DFT results

Compound & Space group & Case & Functional & Remark & Result \\
\hline
Bi3SbTe6 & - & sheet & PBEsol & - & ionization energy 5.24 eV \\
beta-quartz SiO2 & - & (10-10) in-plane biaxial strain of -1.2% & PBEsol & - & energy relative to the unstrained cell 2.671 meV/atom; mean in-plane stress, positive in tension -2.399 GPa \\
Nb4CN3 & P3m1, trigonal & - & r2SCAN & - & energy of formation -0.99 eV/atom \\
TiGaSb & Fdd2 & +2.4% biaxial strain in the (010) plane, other dimensions held & PBEsol & - & density of states within about 0.2 eV of the Fermi level 0.388 states/eV per atom; energy relative to the unstrained cell 12.04 meV/atom; mean in-plane stress, positive in tension 4.856 GPa \\
Cu2HfVO4 & P4/mmm & at 16 GPa & r2SCAN & - & theoretical band gap 0.00 eV \\
ordered Mg0.25Cd0.75Te & P3m1, trigonal & ε_[11-20] = +2%, uniaxial & PBE & - & mean transverse strain -0.662 % \\
CSi7 & Pm & - & TPSS & - & density of states within about 0.2 eV of the Fermi level 0.059 states/eV per atom \\
SrBaHf2O6 & Fm-3m, cubic & - & SCAN & - & volume 14.0 Å³/atom \\
RhIrAl2 & Fm-3m, cubic & - & PBE & - & volume 13.6 Å³/atom \\
PdCuAuSn & F-43m & at 5 GPa & PBE & - & volume 16.3 Å³/atom \\
Y2Sc2InN5 & I4mm, tetragonal & - & PW91 & - & theoretical smallest direct gap 0.324 eV \\
KCaBr2I & Pmma, orthorhombic & - & MACE-MPA-0 (machine-learned potential) & without LO-TO splitting & top optical phonon 191 cm-1 \\